Calculations on PbZnNaSb (F-43m) with LAK yield a formation enthalpy of -0.01 eV/atom.
With HSE06 hybrid DFT, we obtain for Hg3MgSe3Te (Amm2) a formation enthalpy of -0.55 eV/atom.
With r2SCAN meta-GGA, we obtain for AlFe6Ge (P4/mmm) a formation enthalpy of -0.13 eV/atom.
With BLYP, we obtain for MgPb3S3Se (R3m) a formation enthalpy of -0.84 eV/atom.
Calculations on namansilite (MnNaSi2O6) (spins ferromagnetic) with LAK (remark: doubtful: it includes the strain energy of another functional's geometry) yield a formation enthalpy of -2.75 eV/atom.
Calculations on Mn3Si (Pm-3n) with DFT (PBEsol) yield a formation enthalpy of -0.31 eV/atom. As measured, Mn3Si (cubic, Fm-3m) has a formation enthalpy of -110.5 kJ/mol, or -0.2863 eV/atom (298 K).
Calculations on Nb2TaSi6 (I2_12_12_1) (I212121 order with 33% unlike pairs) with PET-MAD-S 1.6 (machine-learned potential) yield a formation enthalpy of -0.51 eV/atom.
Calculations on BaCaSn2O6 (P4/mmm) with SevenNet-0 (machine-learned potential) yield a formation enthalpy of -2.17 eV/atom.
Calculations on In2Ti3 (R-3m) with PET-OMat-S (machine-learned potential) yield a formation enthalpy of -0.10 eV/atom.
With PET-OMAD-S (machine-learned potential), we obtain for ordered Ta0.5Nb0.5C (P-6m2) a formation enthalpy of -0.59 eV/atom.
Calculations on AlMgAg2Sc4 (R-3m) with PET-OMat-S (machine-learned potential) yield a formation enthalpy of -0.24 eV/atom.
Calculations on Rb2Sc2Bi2Te (I4/mmm) with PET-OMat-S (machine-learned potential) yield a formation enthalpy of -0.60 eV/atom.
Calculations on Ni2KS2 (I4/mmm) with SevenNet-l3i5 (machine-learned potential) yield a formation enthalpy of -0.63 eV/atom.
With PET-OMat-S (machine-learned potential), we obtain for Co2TaMg (Fm-3m) a formation enthalpy of -0.13 eV/atom.
With BLYP, we obtain for Ni2IrTa (P4/mmm) a formation enthalpy of -0.48 eV/atom.
With r2SCAN meta-GGA, we obtain for Au4Cu3Zn (I4/mmm) a formation enthalpy of -0.10 eV/atom.
Calculations on Ga2In2P3As (P3m1) with PET-OMAD-S (machine-learned potential) yield a formation enthalpy of -0.24 eV/atom.
Calculations on Fe3Pt2Pd (Imma) (spins ferromagnetic) with r2SCAN meta-GGA yield a formation enthalpy of -0.27 eV/atom.
With HSE06 hybrid DFT, we obtain for MnNi2Ga3 (P4/mmm) (remark: not the ground state) a formation enthalpy of -0.33 eV/atom.
Calculations on Si2Te (Cmcm) with r2SCAN meta-GGA (remark: doubtful: it includes the strain energy of another functional's geometry) yield a formation enthalpy of -0.01 eV/atom.
Calculations on Co6BaAs2 (P4/mmm) with PET-OMat-S (machine-learned potential) yield a formation enthalpy of -0.22 eV/atom.
Calculations on CuCe2O4 (I4/mmm) with optB88-vdW (remark: doubtful: it includes the strain energy of another functional's geometry) yield a formation enthalpy of -2.99 eV/atom.
With DFT (PBEsol), we obtain for Mn6CrHf5 (Immm) (remark: doubtful) a formation enthalpy of -0.08 eV/atom.
Calculations on NiSiP2 (P-4m2) with MS2 (remark: doubtful: it includes the strain energy of another functional's geometry) yield a formation enthalpy of -0.20 eV/atom.
Calculations on Ni5ZrAs (P4/mmm) with r2SCAN meta-GGA yield a formation enthalpy of -0.33 eV/atom.
Calculations on Pb2GaNbO6 (Fm-3m) with DFT-LDA (remark: doubtful: it includes the strain energy of another functional's geometry) yield a formation enthalpy of -2.21 eV/atom.
With PET-OMat-S (machine-learned potential), we obtain for Sn3AgCo3 (Cm) a formation enthalpy of 0.10 eV/atom.
Calculations on a two-dimensional (2D) nanosheet of SnGeBi4Se8 with r2SCAN meta-GGA (remark: doubtful: it includes the strain energy of another functional's geometry) yield a formation enthalpy of -0.35 eV/atom.
With DFT (PBEsol), we obtain for Sn4NiAuPd4 (Pm) a formation enthalpy of -0.39 eV/atom.
With r2SCAN meta-GGA, we obtain for RuIrMnTi (P4_2/mmc) a formation enthalpy of -0.66 eV/atom.
Calculations on Y2SrF8 (P4/mmm) with DFT (PBEsol) yield a formation enthalpy of -4.06 eV/atom.
Calculations on NbB (Pnma) with HSE06 hybrid DFT yield a formation enthalpy of -0.93 eV/atom.